First-principles data

A surface Ga atom (bonded to 4 O, and to Cl of the adsorbate; 2.0 Å below the adsorbate-free surface's top heavy atom) beside reacted SiCl4 (split into Cl3Si (on O) and Cl (on Ga)) on amorphous InGaZnO4 with a surface OH density of 6.9 nm⁻² (at a coverage of 0.86/nm²) was studied in r²SCAN on r²SCAN+rVV10 geometries (remark: one small patch, and a learned potential made the glass; the surface is metastable, as it has a lower form; other products may be lower), where its Bader charge on Ga in the ground state equals 1.88 e and its Ga Bader charge (core-hole state, incl. hole charge) equals 2.25 e.

the Mo(110)/w-Al0.67Sc0.33N(0001)/Mo(110) capacitor in short circuit (film thickness: 8 cation planes, alloy order: zigzag minority-cation chains, electrodes: bcc Mo strained to the film, interfaces: abrupt, single domain) was studied in TASK on r²SCAN+rVV10 geometries (remark: not checked against measurements), where its out-of-plane E-field in the film (negative if depolarizing) equals 2.3 MV/cm.

Within PBEsol + defect scattering theory, tantalum disilicide [#180] (remark: not checked against measurements; this defect holds the excess only above a site fraction of about 5e-12 at 400 °C) is found to have a Δρ0 per at.% excess Ta, Ta_Si antisite-compensated, dilute limit of 55.2 uOhm cm.

The etch step (*N)3Si(NH2) + HF(g) + NH3(g) → (*N)3SiF + NH3(g) + NH3(g) (HF replacing NH2, with NH3 as the proton's relay) on NH2/NH-terminated a-Si3N4 (4.3 NH2 nm⁻², 4.3 NH nm⁻²) (Si site with initial Si-N bond lengths of 1.72, 1.75, 1.77 and 1.77 Å, cleavage of the 1.72 Å bond, 1.16 nm² surface cell) was studied in r²SCAN+rVV10 (remark: its edge-sharing tetrahedra may be unusually reactive; one patch of a glass that a learned potential made; one site of one small amorphous model; the surface is metastable, as it has a lower form), where its theoretical HOMO–LUMO gap of the thin slab after the step (including surface states, any gaseous product removed) equals 3.86 eV.

Within r²SCAN+rVV10, P21/c monoclinic Hf0.5Zr0.5O2 with 6.25% La and 6.25% Al cation-site substitution and 3.12% compensating O-site vacancies (zero pressure, one Hf14Zr14La2Al2O62 SQS) (remark: not checked against measurements) is found to have a K_VRH of 173 GPa and a shear modulus (Voigt–Reuss–Hill average) of 84 GPa.

Ge-doped InAs (F-43m, 6.25% of In sites substituted, 1.1×10²¹ cm⁻³) (neutral dopant repeated periodically, cell clamped at the dopant-free r2SCAN+rVV10 lattice, SO coupling ignored) was studied in TASK on r²SCAN geometries (remark: the same calculation in HSE06 missed its lab check; the sampled k-points may miss some valleys), where its optical bandgap increase of the undoped host with as many excess electrons in a homogeneous neutralizing background equals 1.498 eV, its electron optical mass in the jellium-doped pure host at equal carrier density equals 0.272 m₀ and its unscreened free-carrier plasma energy of the undoped crystal with as many electrons and a uniform neutralising background equals 2.38 eV.

Within ωB97M-V//ωB97X-D3(BJ), dissociative attachment (e + PbO → Pb + O⁻, gas phase) (remark: not checked against measurements; unsure, as CCSD(T) disagrees; an atom's spin-orbit lowering may be too small) is found to have a thermodynamic threshold energy at 0 K of 2.40 eV.

Co(CH3CH(CH2)NC(CH3)NCH(CH3)CH3) adsorbed on Co(0001) was studied in rev-vdW-DF2 (remark: this method missed its lab check), where its ΔE_form (ref. Co(s), CH4(g), NH3(g), H2(g)) equals 6.74 eV.

An ordered monolayer of the phosphonic acid C6H6F9O3P (R-PO(OH)2 → RPO3H* + ½ H2, R = 1H,1H,2H,2H-perfluorohexyl) on clean tungsten (110) surface (surface density 2.36 molecules per nm², 1 in each cell) was studied in rev-vdW-DF2 (remark: this kind of calculation missed its lab check), where its height of the monolayer's topmost atom above that of the uncoated surface, excluding hydrogen atoms equals 8.7 angstrom.

Ru_In in ZB indium(III) phosphide (BTE-RTA, T = 300 K, q = +1, n_def = 1e20 cm⁻³, carrier-phonon scattering not included) was studied in r²SCAN + T-matrix and Boltzmann transport (remark: this method missed its lab check on dopants that give free carriers; the defect's scattering is probably a little low), where its phonon frequency at 50% cumulative lattice thermal conductivity equals 1.3 THz and its phonon MFP Λ at κ_cum/κL = 50% equals 650 nm.

the product complex of the gas-phase protolysis MoCp(CO)2(NO) + HI → MoI(CO)2(NO) + CpH (total electron spin 0) was studied in ωB97X-D3(BJ), where its entropy relative to the separated reactants at 298 K and 1 bar equals -151.2 J/(mol K) and its sum of Hirshfeld atomic charges Σq over the fragment from reactant 1 equals 0.26 e.

the unimolecular decomposition of InCl3(PH3)(g) to InCl2(PH3)(g) and Cl(g) was studied in PBE0-D3(BJ)//ωB97X-D3(BJ) (remark: not checked against measurements), where its bond strength (BDE, 0 K) equals 3.85 eV.

Within HISS, missing O atom near the interface of amorphous HfO2 with amorphous InGaZnO4 (at a depth of 2.4 Å in amorphous InGaZnO4 from interface 1) (remark: one site in one model; shallow levels aren't counted; includes a wider rearrangement of the stack; a lower structure may be missing) is found to have a charge state stable throughout the band gap of amorphous InGaZnO4 of 2 e.

The recoil ejection of Cl from the surface of initially bare Si(100), with buckled dimers (p(2×2)), then modified (added Cl: 13.5 per nm²) (kick along the outward normal to the Cl atom, which has 1 Cl-Si bond to the surface and is outermost, 1.18 nm² cell at 0 K, one trajectory after a recoil of 5.748 eV) was studied in r²SCAN molecular dynamics, where its potential energy change at 9.63 fs equals 1.01 eV, its potential energy change at 21.14 fs equals 2.30 eV, its potential energy change at 35.3 fs equals 3.32 eV, its potential energy change at 50.11 fs equals 4.01 eV, its potential energy change at 72.48 fs equals 4.48 eV and its potential energy change at 104.28 fs equals 4.49 eV.

The reaction Si-H + HF → Si-F + H2 of one molecule with one Si-H bond in a-SiN:H ([H] = 20 at.%, cell composition Si44N62H26) (attack at Si with bonds of 1.48 Å to H and 1.69, 1.72 and 1.78 Å to N, leaving H attached to 1 Si, at one 1.48 Å bond selected for a low-energy TS) was studied in transition-state theory on r²SCAN+rVV10 (remark: not checked against measurements; the glass is a bond-switching model; other bonds change too; no tunnelling or back reaction), where its log10 prefactor (s⁻¹, incl. ZPE term, 25 °C) equals 12.9, its intrinsic rate constant at 400 °C with the molecule in place at the bond (log10 of the value in s⁻¹) equals 2.9, its log10 of the rate in s⁻¹, normalized per bond, at the equilibrium gas loading for 1 bar and 400 °C equals 2.2, its log10 prefactor (s⁻¹, incl. ZPE term, 400 °C) equals 12.4, its intrinsic rate constant at 900 °C with the molecule in place at the bond (log10 of the value in s⁻¹) equals 6.9 and its log10 of the rate in s⁻¹, normalized per bond, at the equilibrium gas loading for 1 bar and 900 °C equals 3.7.

Within scalar-relativistic r²SCAN, an isolated pair of neutral Zr and Cs atoms (lowest electronic state found, the interaction energy over the bare nuclei's repulsion) (remark: not checked against measurements) is found to have a screening function Φ(R = 0.35 Å) of 0.0933, a screening function Φ(R = 0.4 Å) of 0.0732, a screening function Φ(R = 0.45 Å) of 0.0592, a screening function Φ(R = 0.5 Å) of 0.0490, a screening function Φ(R = 0.6 Å) of 0.0339 and a screening function Φ(R = 0.7 Å) of 0.0232.